DFT results

crystal, symmetry, system, theory, remark, result
TaMoN (11-20) surface, R3m, 4.4 Å thick layer, HSE06, -, computed energy gap 0.00 eV
Sn₅Ge₃Si₄, P3m1, "Al-on-Ge substitution (next to 3 Ge and 1 Sn), 1 of 9 replaced", r²SCAN+D3(BJ), doubtful, substitution energy 0.05 eV
CsCl-type RuSi, Pm-3m, "Ag substituting for Ru, 1 in 16", r2SCAN, -, electronic density of states near the Fermi level (within about 0.4 eV) 0.253 states/eV per atom
In3N2As, P3m1, "Ge substituting for In (site 1 of 6), 1 in 18", r2SCAN, -, lattice parameter a 3.766 Å; unit-cell parameter c 18.65 Å; d_avg (doped site to nearest atom) 1.919 Å; lattice volume change on a per-atom basis -0.830 %
HfCu₄Al, F-43m, "Ag-on-Cu substitution, 1 of 16 replaced", SCAN, doubtful: it includes the strain energy of another functional's geometry, substitution energy 0.85 eV
BaAu₃Si (11-20) surface, R3m, 10.1 Å thick layer, HSE06, doubtful: it includes the strain energy of another functional's geometry, γ_surf 0.74 J/m2
ε-indium monoselenide, P-6m2, "Ta-on-Se substitution (site 2 of 2), 1 of 16 replaced", optB86b-vdW, "doubtful: the moment doesn't fit the electron count, so bands are partly filled on this k-mesh", total spin magnetic moment of the cell 0.557 μ_B; maximum atom-resolved spin moment 0.207 μ_B
Heusler TmPd₂Sn (110) surface, -, 4.7 Å thick layer, PBEsol, -, γ_surf 0.87 J/m2
MgSc₂Fe, P4/mmm, -, r²SCAN+rVV10, -, electronic density of states near the Fermi level (within about 0.2 eV) 0.325 states/eV per atom
MoRu₂, -, "(0001) surface slab, thickness ≈ 13 Å", HSE06, -, electronic density of states near the Fermi level (within about 0.2 eV) 0.753 states/eV per atom
Mo₄GaGeC₂ (11-20) surface, P-6m2, 6.2 Å thick layer, HISS, doubtful: it includes the strain energy of another functional's geometry, γ_surf 2.36 J/m2
rock-salt strontium polonide (110) surface, -, 11.9 Å thick layer, rev-vdW-DF2, -, computed smallest direct gap 0.858 eV
Sr₂ZrMnO₆, Fm-3m, -, vdW-DF-C09, not the ground state, maximum atom-resolved spin moment 2.546 μ_B
YRh2B2C, I4/mmm, "(100) surface, 7.5 Å film", r2SCAN, -, WF 4.34 eV
TaNi₂Al₅ (100) surface, I4/mmm, 5.9 Å thick layer, r2SCAN, -, electronic density of states near the Fermi level (within about 0.2 eV) 0.391 states/eV per atom
Mn3WO6, R-3, "neutral Mn vacancy, 40-atom cell", Hartree-Fock, not the ground state, total spin magnetic moment of the cell 53 μ_B; maximum atom-resolved spin moment 4.566 μ_B
PdCuIn₄ (100) surface, I422, 6.6 Å thick layer, r2SCAN, -, γ_surf 0.74 J/m2
Sr₂AgZn, P4/mmm, "neutral interstitial Ag, 32-atom supercell, referenced to the pure elements", N12, doubtful: it includes the strain energy of another functional's geometry, formation energy E_f 0.87 eV
CdPtRh₂O₆, Cmmm, "F-on-O substitution (2-fold site), 1 of 24 replaced", SevenNet-l3i5 (machine-learned potential), -, substitution energy -1.15 eV
CaLa₂CSn, P2/m, -, MS-PBEl, -, electronic density of states near the Fermi level (within about 0.4 eV) 0.302 states/eV per atom
SrBiAs (001) surface, Cmcm, 6.5 Å thick layer, HSE12, doubtful, electronic density of states near the Fermi level (within about 0.2 eV) 0.479 states/eV per atom
RbCrSe₂ (11-20) surface, R-3m, 7.6 Å thick layer, HISS, -, E_vac − E_VBM 4.43 eV
NpOS, P4/nmm, "P-on-S substitution, 1 of 8 replaced", PBEsol+U, -, total spin magnetic moment of the cell 23.84 μ_B; maximum atom-resolved spin moment 2.889 μ_B
stannite copper cadmium tin selenide, -, "Pb-on-Cu substitution, 1 of 8 replaced", r²SCAN+rVV10, -, substitution energy 1.12 eV